Computed values

| Compound | Symmetry | Case | Functional | Remark | Result |
|---|---|---|---|---|---|
| SiHCl3* dissociation to SiCl3* and H* on the Co/Si-terminated CoSi(100) surface at a preadsorbed Co coverage of 20.5 nm⁻² | - | A = 1.17 nm² | harmonic transition-state theory on optB88-vdW//rev-vdW-DF2 | the same calculation in rev-vdW-DF2 missed its lab check on clean surfaces' barriers; the path may rise further; only an estimate, as no saddle converged; may be too fast, as any rise to the separated fragments isn't counted; further bonds break past the saddle | log10 of the reactive sticking probability at 300 °C -1.8 |
| rutile GeO2 | - | Ga atom occupying a Ge lattice site paired with a Si atom occupying a Ge lattice site (GaGe–SiGe), charge 0, spin 1/2, about Cs symmetry, nucleus: O with 3 Ge at 1.86 to 1.92 Å, 2.6 Å from the atom with the most spin, mean of 2 alike | DD-PBE0 on HSE06 geometries | - | isotropic ¹⁷O HFCC -2.01 MHz; ¹⁷O anisotropic HFCC A_aniso (A∥ = A_iso + 2A_aniso) -4.32 MHz; ¹⁷O quadrupolar coupling constant CQ 7.67 MHz; atomic spin population (Voronoi partitioning) 0.020 electrons |
| fluorine-passivated wurtzite ZnO(10-10) with 11.9 fluorine atoms per nm² | - | ligand transfer F* + BF2Cl → Cl* + BF3, which hands Cl to a top Zn atom (originally bonded to 4 F and 1 O), cell area 1.34 nm² | r2SCAN+rVV10 | not checked against measurements; the surface is metastable, as it has a lower form | E_ads of the reactant prior to reaction (more negative = stronger binding) -1.11 eV; energy of reaction between the separated reactants and the separated products -1.18 eV; reaction energy from the separated reactants to the adsorbed products, before desorption -2.17 eV; product desorption energy 0.99 eV |
| non-crystalline Ga-Zn oxide of metal composition Ga:Zn = 2:1 | - | O atom (bonded to 3 Ga; 3.29 Å from the defect) at an O vacancy (charge +2; the missing O was bonded to 2 Ga and 1 Zn; nearest metals Ga at 1.9 Å, Ga at 2.1 Å, Zn at 2.5 Å, Ga at 3.4 Å and Ga at 3.5 Å) | HSE06 on r2SCAN geometries | such values missed their lab check; a learned potential made the glass | ¹⁷O C_Q 5.25 MHz |
| HfF4 + CH3CH(CH3)OH → Hf(CH3CH(CH3)O)F3 + HF (protonolysis, gas phase) | - | - | ωB97M-V//ωB97X-D3(BJ) | - | Eckart tunnelling correction κ for the highest-energy TS at 100 °C 1; Eckart tunnelling correction κ for the highest-energy TS at 200 °C 1; Eckart tunnelling correction κ for the highest-energy TS at 300 °C 1; Eckart tunnelling correction κ for the highest-energy TS at 400 °C 1 |
| amorphous 3:2:1 indium-gallium-zinc oxide | - | Zn atom (bonded to 5 O; to 4 O without the defect; 2.41 Å from the defect) at interstitial H (charge -1; as a hydroxyl; nearest metals Zn at 2.4 Å, Zn at 2.6 Å, Ga at 2.7 Å, In at 2.7 Å and In at 3.0 Å) | HSE06 on r2SCAN geometries | such values missed their lab check; a learned potential made the glass; metals trap two of the electrons, and in HSE06 such forms are almost never as stable as charge +1; includes a lasting rearrangement of the glass | ⁶⁷Zn quadrupolar coupling constant C_Q 16.7 MHz |
| Pca2_1 Hf0.5Zr0.5O2 (011) slab in vacuum (8 cation layers) | - | polar axis along c, alternating Hf/Zr layers, 1 OH⁻ added to the positive face and 1 H⁺ to the negative face per 1×2 cell (75 Å²) | r2SCAN+rVV10 | not checked against measurements; sensitive to the arrangement of H; the k-mesh can miss a band edge | electron affinity E_vac − EC (bulk EC, surface with negative bound polarization charge) 2.11 eV |
| non-crystalline In-Zn oxide of metal composition In:Zn = 1:2 | - | O atom (neighbours Zn at 1.92 Å (which has 4 O), Zn at 1.94 Å (4 O), In at 2.15 Å (6 O)), defect-free, melt-quenched sample 7, broadened by 1 eV, energy scale aligned to the experimental peak of ZnO | LAK with a full core hole on r2SCAN geometries | such values missed their lab check; a learned potential made the glass | oxygen K-edge photoabsorption onset (defined by σ reaching 0.25 Mb) 531.21 eV; center of gravity of the O K-edge absorption from 528 to 548 eV 538.38 eV; O K-edge XAS peak position (1st of 3 peaks) 532.8 eV; O K-edge absorption peak energy (2nd of 3 peaks) 536.9 eV; O K-edge XAS peak energy E_peak (3rd of 3) 544.5 eV |
| bare AlN(10-10) | - | C atom (in CH3; bonded to 3 H, and to Al of the surface) of reacted SiMe3(NHSiMe3) (split into C5H16NSi2 (on Al and N) and CH3 (on Al)), coverage 0.59 per nm² | PBEsol ΔSCF on r2SCAN+rVV10 geometries | its lab check passed, but had no case like this; other products may be lower | C 1s binding energy (referenced to the vacuum level of the adsorbate-free surface, calibrated to one measured line) 287.99 eV |
| O vacancy in amorphous In–Hf–O with a cation ratio In:Hf of 5:1 | - | averaged across sites | DFT-r2SCAN | a learned potential made the glass; not checked against measurements; the RPA puts such levels lower in energy; leaves out sites that trap nothing, so probably too deep for the whole film; some of its traps are shallow in r2SCAN, and may ionise in a larger cell | (+2/0) charge transition level below the CBM -0.59 eV; EC − ε(+2/0) after any downhill hop in each charge state -0.74 eV; ε(+2/0) below the CBM, with both charge states at the same site -0.22 eV |
| additional potassium atom in the amorphous MoN matrix | - | relaxed from the largest voids, site-averaged | RPBE on r2SCAN geometries | not checked against measurements; a learned potential made the glass; the glass settled further at some sites; an estimate, as the glass settled further at some sites | solution energy referenced to bulk K 2.55 eV |
| cubic BAs | F-43m, No. 216 | Te atom occupying an As lattice site (TeAs) | r2SCAN with HSE06 band edges | a further charge may be stable; this method missed its lab check | most positive thermodynamically stable charge state 1 e; minimum stable charge q_min 0.00 e |
| extra N atom at an interstitial site near the SiO2/Si3N4 interface | - | on the amorphous Si3N4 side of interface 1 at 3.1 Å, 1 N + 2 Si neighbours in the +1 state and 3 Si in the -3 state | DFT-HSE06 | one site in one model; this method missed its lab check | Et − Ev (-1/-3), a-SiO2 5.65 eV; EC − Et (-1/-3, a-SiO2) 1.82 eV |
| InGaZnO4 in non-crystalline form | - | reaction In-O + HCl → In-Cl + H-O of one molecule with one In-O bond, single typical site, bond length 2.2 Å, first shell of target In: 5 O, of leaving O: 2 Zn and 2 In, angles to the bond at O: 103°, 104°, 105° | PBE0-D3(BJ) on r2SCAN+rVV10 geometries | a learned potential made the glass | calculated band gap at Γ of the host cell before the molecule is added 3.24 eV |
| non-crystalline In-Zn oxide of metal composition In:Zn = 2:1 | - | Zn atom (bonded to 5 O at 1.92 to 2.34 Å), quenched sample no. 4, free of defects | r2SCAN with semicore states | such values missed their lab check; a learned potential made the glass | ⁶⁷Zn quadrupolar coupling constant C_Q -19.0 MHz |
| SiO2(101) surface (α-cristobalite) bearing 4.9 OH/nm² as single silanols | - | reaction O-Ta(NMe2)4* + OH → O-Ta(NMe2)3(OH)* + NMe2 (ligand's substitution by a radical; following O-H* + Ta(NMe2)5 → O-Ta(NMe2)4* + HNMe2; the grafted Ta is bonded to one O of the surface), surface supercell of 1.63 nm² | ωB97M-V//r2SCAN+rVV10 | not checked against measurements; an electron probably moves on adsorption; the surface has already gained unpaired spins | adsorption energy before reaction, E(adsorbed) − E(separated) -2.67 eV |
| zinc-blende InSb | F-43m | Nb on In's site, with the pure elements as reservoirs | DFT-HSE06 | an unsure finite-size correction; a hybrid suits this metal reservoir poorly; not checked against measurements | defect formation energy at mid-gap 1.84 eV; favoured charge state with the Fermi energy at the middle of the band gap 0.00 e; defect formation energy of the 0 charge state for EF at the valence band edge 1.84 eV |
| polar orthorhombic (Pca21) ZrO2 with Y on 6.25% of the cation sites and W on 3.12% of the cation sites | - | stress-free, one quasi-random Zr29Y2WO64 cell, uniform polarization reversal with oxygen crossing the cation planes, through Pbcm | DFT-r2SCAN | not checked against measurements | transition-state energy for polarization switching, relative to the initial polar state 141.6 meV per formula unit; ΔE between final and initial polarization states, E_final − E_initial, with dopants kept on their original sites 0.8 meV per formula unit; switched charge density along c divided by two (Ps) 68.5 μC/cm² |
| amorphous 2:3:1 indium-gallium-zinc oxide | - | O atom (neighbours Ga at 1.88 Å (which has 4 O), Zn at 1.94 Å (4 O), In at 2.33 Å (5 O); 1.53 Å from the defect) at an O vacancy (charge +2; the missing O was bonded to 2 In, 1 Ga and 1 Zn; nearest metals Ga at 1.7 Å, Zn at 2.1 Å, In at 2.4 Å, In at 2.5 Å and In at 3.5 Å) | r2SCAN with half a core hole | such values missed their lab check; a learned potential made the glass; includes a lasting rearrangement of the glass | E_onset(with defect) − E_onset(without defect) for the same atom's O K-edge absorption -0.12 eV; defect-induced shift of the same atom's O K-edge absorption centroid -1.17 eV |
| Zn4SeS3 | P-43m | C on Zn's site, an ordered alloy, with the pure elements as reservoirs | r2SCAN with HSE06 band edges | not checked against measurements | defect formation energy at mid-gap 6.59 eV; favoured charge state with the Fermi energy at the middle of the band gap 1 e |
| aqueous oxidation of the Si-Si bond of Si(OH)3-SiH2PH2 (a cluster model of phosphorus-doped silicon) by HO2⁻ | - | stepwise oxidation mechanism, 3 additional explicit waters, etchant concentration 1 mol/L | DLPNO-CCSD(T)/CBS//B3LYP-D4 plus ωB97M-V/SMD solvation | this method missed its lab check | G_rel of the reactant complex (RC) at 25 °C, with the infinitely separated reactants set to zero -17.2 kJ mol⁻¹; activation free energy from the separated reactants to the first transition state (Si–O bond formation) at 25 °C 23.8 kJ mol⁻¹; relative Gibbs energy of the intermediate adduct (25 °C, separated reactants taken as zero) 1.1 kJ mol⁻¹; Gibbs free energy of TS2 (Si–O formation, Si–Si and O–O cleavage, H transfer) relative to the separated reactants at 25 °C 15.3 kJ mol⁻¹; product-complex free energy at 25 °C, referenced to the free reactants -568.4 kJ mol⁻¹ |
| Ge(111), with one H on each top Ge atom | - | etch step (*Ge)GeCl3 + Cl(g) → *Ge• + GeCl4(g) (Cl• breaking the last Ge-Ge back bond), 1.25 nm² cell | r2SCAN+rVV10 | this method missed its lab check on barriers; a barrierless path may exist; any barrier to the etchant's arrival is left out; its electronic state is in doubt; semilocal DFT tends to lower or remove radicals' barriers; the saddle covers only a later part of the step | Ea from the initial state of the path 0.27 eV; effective activation energy Ea,eff (largest uphill climb from any state to a later one, desorption included) 0.44 eV |
| polar orthorhombic ZrO2 (space group Pca2₁) | - | (011)-oriented film under +2% epitaxial (biaxial) strain, coherent switching in which polar and spacer layers interchange | DFT-PBEsol | not checked against measurements | transition-state energy for polarization switching, relative to the initial polar state 44.3 meV per formula unit; switched charge density along c divided by two (Ps) 48.8 μC/cm² |
| the reaction 54/5 CuAl(s) + Al(CH3CH(CH2)CH3)3(g) → 6/5 Cu9Al4(s) + 7/4 Al4C3(s) + 27/4 CH4(g) | - | - | r2SCAN+rVV10//rev-vdW-DF2 | this method missed its lab check, putting depositions too far uphill | electronic reaction energy ΔEr -3.94 eV; Gibbs reaction energy at 200 °C, all gases at 1 bar each -7.87 eV; Gibbs reaction energy at 300 °C, all gases at 1 bar each -8.57 eV; Gibbs reaction energy at 400 °C, all gases at 1 bar each -9.25 eV |
| cubic RuAl | Pm-3m, No. 221 | Br bound to the Ru vacancy | PBEsol on rescaled r2SCAN geometries | not checked against measurements; the small cell strains the interstitial, raising its energy | log10 of the vacancy-to-host-atom ratio at which half of the bromine is trapped at 100 °C -72.4; log10 of the vacancy-to-host-atom ratio at which half of the bromine is trapped at 400 °C -40.7; log10 of the vacancy-to-host-atom ratio at which half of the bromine is trapped at 800 °C -26.0 |
| bare Ta(110) surface | - | O atom (in C3H7O; bonded to C, and to 3 Ta of the surface) of reacted iPrOH (split into C3H7O (on Ta) and H (on Ta)), adsorbate coverage of 0.81 per nm² | r2SCAN ΔSCF on r2SCAN+rVV10 geometries | not checked against measurements; other products may be lower | core-level O 1s binding-energy shift (relative to O bonded to H and C in gaseous iPrOH, after adding the adsorbate-free surface's work function) -1.45 eV; initial-state part of the O 1s shift (relative to O bonded to H and C in gaseous iPrOH, after adding the adsorbate-free surface's work function) 2.65 eV; final-state (screening) part of the O 1s shift (relative to O bonded to H and C in gaseous iPrOH, after adding the adsorbate-free surface's work function) -4.10 eV |
| wurtzite ZnO with silicon substituted on 2.08% of cation sites and a compensating cation-vacancy concentration of 2.08% of cation sites | - | stress-free, single Zn46SiO48 special quasirandom structure, lowest-barrier path found without constraints for polarization reversal in 48 formula units | HSE06 on r2SCAN+rVV10 geometries | not checked against measurements | transition-state energy for polarization switching, relative to the initial polar state 48.1 meV per formula unit |
| cubic ZnS | F-43m, No. 216 | under [100] uniaxial tensile stress | DFT-r2SCAN | past the first instability in r2SCAN | lateral strain normal to both the tensile axis and [010] at 47.5% elongation -8.3 %; lateral strain normal to both the tensile axis and [010] at 50% elongation -8.5 %; lateral strain normal to both the tensile axis and [010] at 52.5% elongation -8.7 %; lateral strain normal to both the tensile axis and [010] at 55% elongation -9.2 %; lateral strain normal to both the tensile axis and [010] at 57.5% elongation -10.1 % |
| SiCl4 adsorbed on Ni/Si-terminated NiSi(111) precovered with 1.3 iPr-amd per nm² | - | 1.54 nm² cell, iPr-amd: N,N'-diisopropylacetamidinate | rev-vdW-DF2 | - | net Bader charge of the adsorbate -0.04 e; Δφ on adsorption 0.15 eV; highest harmonic vibrational frequency of the adsorbate 594 cm^-1 |
| gaseous YH(OiPr) | - | name: hydrido(isopropoxo)yttrium | ωB97M-V//ωB97X-D3(BJ) | not checked against measurements | first adiabatic ionization energy 5.59 eV |
| gaseous BMe2(dmae) | - | name: (2-dimethylaminoethoxy)dimethylborane | ωB97X-D3(BJ) | - | Hirshfeld atomic charge of B 0.10 e; least positive Hirshfeld charge on one methyl ligand -0.14 e; most positive methyl ligand charge (Hirshfeld) -0.13 e; Hirshfeld charge on the 2-dimethylaminoethoxo ligand 0.16 e |
| acetylacetone (enol) adsorbed on bare tetragonal W2N(001), of the β-Mo2N type | - | non-dissociative adsorption, θ = 0.68 nm⁻² | r2SCAN+rVV10 | the surface is metastable, as it has a lower form | net Bader charge of the adsorbate -1.35 e; ΔΦ -0.19 eV |